First-principles data

the aqueous cleavage of the In-O bond of In(OH)2(H2O)-OSn(OH)3 (a cluster model of an oxide of In, Ga, Zn or Sn, such as IGZO or ITO) by water, 3 further explicit waters, in pure water, hydrolysis by PBE0-D3(BJ)/SMD//B3LYP-D4 (remark: this method missed its lab check; the metal has fewer neighbors than in many solids, so may react far more easily than its film; the metal may hold too few waters; ωB97M-V's barriers on metals are below measured ones; forms with a further bridge, which can be much lower, were left out) → effective activation Gibbs energy at 25 °C (maximum rise above the lowest preceding minimum, reactants included) 42.5 kJ mol⁻¹, log10(k$_{Eyring}$/s⁻¹) per bond at 25 °C in pure water 5.4
S-doped BP (F-43m, 6.25% of P sites substituted, 2.7×10²¹ cm⁻³), periodic array of neutral dopants, at the undoped r2SCAN lattice, no spin-orbit coupling by r2SCAN (remark: not checked against measurements) → number of conduction-band electrons per donor 1
Pb$_{2}$ZrTiO$_{6}$ (R3m, #160), Mn replacing Zr (Mn$_{Zr}$) by HSE06 (remark: less sure for a partly filled d or f shell; a charge may not be stable; the host's gap is unsure; this method missed its lab check) → transition level ε(3+/0) measured from the VBM 0.24 eV, transition level ε(3+/0) measured down from the CBM 3.68 eV
As_2O≡Ga• centre near the interface of Al$_{2}$O$_{3}$ on cation-terminated In$_{0.5}$Ga$_{0.5}$As(001), 0.5 Å into the In0.5Ga0.5As from interface 1, the upper cation-terminated (001) face of In0.5Ga0.5As against Al2O3, total charge 0, reaction: Ga• + HF → Ga-F + H by HISS (remark: one path at one site in one model; the released atom ends up bonded, not free; an end point may not be fully relaxed; more than one step, with one saddle converged; the path dips below its start; the reactants have a lower arrangement; not checked against measurements) → ΔE‡ (forward) 0.75 eV
oxidation by aqueous H$_{2}$O$_{2}$ of the Si–Si bond in silicon modeled as a SiH$_{2}$(SiH$_{3}$)–SiH$_{3}$ cluster, 4 further explicit waters, etchant at 1 mol/L, an alternative to the lowest path found, multistep oxidation by ωB97M-V/C-PCM//B3LYP-D4 (remark: this method missed its lab check; a structure keeps a stray imaginary mode) → effective activation Gibbs energy at 25 °C (maximum rise above the lowest preceding minimum, reactants included) 135.8 kJ mol⁻¹
Ta$_{4}$N$_{5}$ (I4/m, #87), F$_{i}$ diffusion, on the way F takes a site of N and pushes that atom out, in the fastest direction, along [001], under 1 bar of F2, as if the solution stayed dilute and no compound formed by PBEsol + harmonic transition-state theory on rescaled r2SCAN geometries and vibrations (remark: not checked against measurements; one hop wasn't confirmed by a DFT saddle, so a barrier may be higher) → common logarithm of the permeability coefficient in atoms per metre per second at 100 °C -32.6, common logarithm of the permeability coefficient in atoms per metre per second at 400 °C -9.9, common logarithm of the permeability coefficient in atoms per metre per second at 800 °C 0.6
fluorinated monoclinic ZrO2(-111), with 18.0 F per nm², reaction Zr* + F* + Hdmae(g) → Zr(dmae)* + HF(g) (dmae = 2-dimethylaminoethoxide) at a top Zr atom (originally bonded to 6 F; already out on the surface, 6.4 Å from its lattice site), in a rebuilt form of the surface, 1.33 nm² cell by HSE06-D3(BJ)//r2SCAN+rVV10 (remark: not checked against measurements; the surface has many rebuilt forms, and lower ones may exist; the surface is metastable, as it has a lower form) → ΔE of ligand uptake -0.95 eV
bare bixbyite In2O3(111), N atom (bonded to 2 C, and to In of the surface) of intact adsorbed pyridine, coverage 0.56 per nm² by HSE06 ΔSCF on r2SCAN+rVV10 geometries (remark: not checked against measurements) → N 1s XPS binding-energy shift relative to N bonded to 2 C in gas-phase py 0.62 eV